With HSE06 ΔSCF on r2SCAN+rVV10 geometries, we obtain for a C atom (in C6H16HfN2; bonded to 3 H and C; one of 2 alike) of reacted Hf(NEtMe)4 (split into C6H16HfN2 (on O and Si) and 2 × C3H8N (on Si)) on dried amorphous SiO2 substrate with exposed, strained silicon sites and 1.4 × 10¹⁴ free OH groups per cm² (adsorbate coverage of 0.69 per nm²) (remark: not checked against measurements; one small patch, and a learned potential made the glass; the surface is metastable, as it has a lower form; other products may be lower) a C 1s binding energy shift relative to C bonded to 3 H and one C in gas-phase Hf(NEtMe)4 of -0.05 eV.

With HSE06 ΔSCF on r2SCAN+rVV10 geometries, we obtain for a C atom (bonded to 3 H and Al; one of 2 alike) of intact adsorbed AlMe2Cl on a-Al2O3 with F coverage of 7.2 nm⁻² (adsorbate coverage of 0.90 per nm²) (remark: not checked against measurements; one small patch, and a learned potential made the glass; the surface is metastable, as it has a lower form; a bond of the surface opens) a C 1s photoelectron binding-energy shift ΔEb, taking C bonded to 3 H and Al in gaseous AlCl(CH3)2 as zero of -0.59 eV.

With r2SCAN ΔSCF on r2SCAN+rVV10 geometries, we obtain for a C atom (in C9H24HfN3; bonded to 3 H and N; one of 3 alike) of the adsorbed product of the step O-H* + Hf(NEtMe)4 → O-Hf(NEtMe)3* + HNEtMe on hydroxylated monoclinic HfO2(001), with 7.6 bridging OH per nm² (coverage 0.95 per nm²) (remark: not checked against measurements; the product may have lower forms) a C 1s core-level shift relative to C bonded to 3 H and one N in gas-phase Hf(NEtMe)4 of -0.64 eV, an initial-state C 1s binding energy shift with respect to C bound to 3 H and N in gaseous TEMAH of 0.47 eV and a final-state contribution to the C 1s core-level shift relative to C bonded to 3 H and N in gas-phase Hf(NEtMe)4 of -1.11 eV.

With PBEsol ΔSCF on r2SCAN geometries, we obtain for the B_Si-C_i complex in c-elemental silicon (charge +1, atom: C with 1 B at 1.42 Å and 3 Si at 2.04 to 2.05 Å, part of the defect) (remark: such values missed their lab check; one k-point can split like atoms by about 0.3 eV) a ΔEB(C 1s) relative to C_Si (q = 0) of 0.16 eV.

With r2SCAN ΔSCF on r2SCAN+rVV10 geometries, we obtain for a C atom (bonded to H and 2 C; one of 2 alike) of intact adsorbed PhSH on pristine ruthenium (0001) substrate (adsorbate coverage of 0.99 per nm²) (remark: not checked against measurements; at best metastable, as a reacted form is lower) a core-level C 1s binding-energy shift (relative to C bonded to H and 2 C in gaseous PhSH, 1.39 and 1.39 Å from its heavy neighbours, after adding the adsorbate-free surface's work function) of -0.51 eV, an initial-state part of the C 1s shift (relative to C bonded to H and 2 C in gaseous PhSH, 1.39 and 1.39 Å from its heavy neighbours, after adding the adsorbate-free surface's work function) of 2.35 eV and a final-state (screening) part of the C 1s shift (relative to C bonded to H and 2 C in gaseous PhSH, 1.39 and 1.39 Å from its heavy neighbours, after adding the adsorbate-free surface's work function) of -2.86 eV.